formula & symmetry & case & functional & remark & result \\
\hline
amorphous In-Ga oxide (In:Ga = 1:5) & - & Ga atom (bonded to 5 O; 3.44 Å from the defect) at an O vacancy (charge 0; the missing O was bonded to 4 Ga; nearest metals Ga at 1.3 Å, Ga at 1.6 Å, Ga at 2.3 Å, Ga at 2.3 Å and Ga at 3.4 Å) & r2SCAN meta-GGA & such values missed their lab check; a learned potential made the glass & gallium-71 quadrupolar coupling C_Q 12.6 MHz; asymmetry parameter η of the electric field gradient tensor 0.14 \\
an O vacancy in amorphous In2O3 & - & 180-atom sample no. 7 & r2SCAN meta-GGA & a learned potential made the glass; not checked against measurements & ⟨E⟩ over all locally relaxed O sites minus E of the most stable configuration found, charge state +2 1.62 eV; spread (standard deviation) of the site energies over all O sites in charge state +2, each locally relaxed 0.54 eV \\
gas-phase dissociative ionization e⁻ + InCpMe → InCp⁺ + CH3 + 2 e⁻ & - & - & r²SCAN-D4//ωB97X-D3(BJ) & not checked against measurements & thermochemical threshold at 0 K 8.00 eV \\
gas-phase dissociative ionization e⁻ + InMe2(OiPr) → InMe(OiPr)⁺ + CH3 + 2 e⁻ & - & - & B2GP-PLYP-D3(BJ)//ωB97X-D3(BJ) & not checked against measurements & thermochemical threshold at 0 K 8.87 eV \\
H/m-HfO2(001), hydroxylated, 7.6 bridging OH nm⁻² & - & adsorbate surface density 0.95 × 10¹⁸ m⁻² & ωB97M-V//r²SCAN+rVV10 & not checked against measurements & adsorption energy E_ads (negative = exothermic) -0.27 eV; E_ad referenced to 0.5 H2 2.08 eV \\
non-crystalline InGaZnO4 & - & O atom (bonded to 2 Ga and 2 Zn; to 2 Ga and 1 Zn without the defect; 3.66 Å from the defect) at an O vacancy (charge +2; the missing O was bonded to 1 Ga and 2 Zn; nearest metals Zn at 1.9 Å, Ga at 2.1 Å, Zn at 2.6 Å, Zn at 2.8 Å and Zn at 3.3 Å) & LAK on r²SCAN geometries & such values missed their lab check; a learned potential made the glass & ¹⁷O quadrupole coupling constant (C_Q) 2.43 MHz \\
diamond cubic Si & Fd-3m & Mn migration by the interstitial mechanism, path: the lowest for long-range travel, charge +1 & r2SCAN meta-GGA & this method missed its lab check & ΔV_m (> 0 if the migration barrier rises under compression) 6.7 Å3; biaxial strain sensitivity of the activation energy for migration, (001) plane, tension positive, signed minimum over orientations -68 meV/%; strain derivative of the migration barrier for biaxial strain in the (001) plane (tensile positive), maximum over orientations -43 meV/%; smallest signed change in migration barrier per unit tensile strain over all orientations, uniaxial stress along [110] -43 meV/%; largest (most positive) strain coefficient of the migration energy among orientations, under uniaxial tension along [110] -7 meV/% \\
gaseous TaCl5(NMe3) & - & name: pentachloro(trimethylamine)tantalum & ωB97M-V//ωB97X-D3(BJ) & - & E_cation(relaxed, weakly bound fragments) − E_cation(neutral geometry) -1.99 eV; energy change of the anion on relaxation from the neutral geometry -0.31 eV \\
aqueous-phase scission of the silicon–germanium bond in SiHF2-GeH3 (a molecular model for SiGe) by the OH⁻ ion & - & 3 additional explicit water molecules, 1 M etchant, associative mechanism & LC-ωPBE-D3(BJ)/SMD//B3LYP-D4 & this method missed its lab check; rough, as its top isn't a saddle; ωB97M-V's barriers for Ge and SiGe are far above those from measured etch rates & activation free energy at 25 °C (largest rise from the reactants or any earlier minimum) 51.2 kJ/mol; log10 k (Eyring, per bond, k in s⁻¹, 25 °C, 1 M etchant) 3.8 \\
aqueous-phase Si–N bond scission by HF + H3O⁺ in the SiCN model cluster Si(CH3)3-NHSiH3 & - & adduct-free direct pathway, 1 M etchant as a preformed complex, 3 added explicit waters & ωB97M-V/C-PCM//B3LYP-D4 & this method missed its lab check; the change with temperature is unreliable; ωB97M-V's Si-N barriers are far below those from measured etch rates & log₁₀(k_TST/s⁻¹) per bond (80 °C, [preassociated etchant] = 1 M) 7.2 \\
purple plague & Fm-3m, cubic & O diffusing interstitially, p(O2) = 1 bar, dilute-solution approximation, compound formation neglected & r²SCAN + harmonic transition-state theory & not checked against measurements; beyond the dilute limit, so only a formal value & log₁₀ of the permeability Φ (atoms m⁻¹ s⁻¹) at 100 °C 39.0; log₁₀ of the permeability Φ (atoms m⁻¹ s⁻¹) at 400 °C 29.6; log₁₀ of the permeability Φ (atoms m⁻¹ s⁻¹) at 800 °C 25.3 \\
(11-20)-oriented 180° domain wall in CuBr with the wurtzite structure & - & {11-20} inversion domain boundary, biaxially strained by +3% in the plane normal to [0001] & r²SCAN+rVV10 & - & average copper bond length within a domain 2.458 Å; mean bond distance around Cu atoms at the domain wall 2.478 Å; mean bond length l_av of Cu at the top of the barrier to domain-wall motion 2.460 Å \\
the gas-phase dissociative ionization e⁻ + MoO2FCl → MoOFCl + O⁺ + 2 e⁻ & - & - & CCSD(T)//ωB97X-D3(BJ) & not checked against measurements; a large triples correction & thermochemical threshold at 0 K 19.78 eV \\
a Si dangling bond (backed by two Si and one O) near the interface of HfO2/SiO2 on Si(001) & - & 0.5 Å into the Si from interface 4, the lower (001) face of Si against SiO2, total charge 0, reaction: Si• + H2O → Si-OH + H & HISS & one path at one site in one model; the molecule starts bonded to another atom; the released atom ends up bonded, not free; not checked against measurements & initial-state energy on the reaction path, measured from the bare neutral dangling bond and isolated H2O -1.27 eV \\
free pair of neutral bromine and lead atoms & - & lowest unrestricted SCF solution located & scalar-relativistic r²SCAN & - & number of unpaired electrons (n_α − n_β) at r = 2.4 Å 1 \\
EI fragmentation SiCl(OH) + e⁻ → [OH]⁺ + SiCl + 2e⁻ (gas phase) & - & - & PBE0-D3(BJ)//ωB97X-D3(BJ) & not checked against measurements & thermochemical threshold at 0 K 18.08 eV \\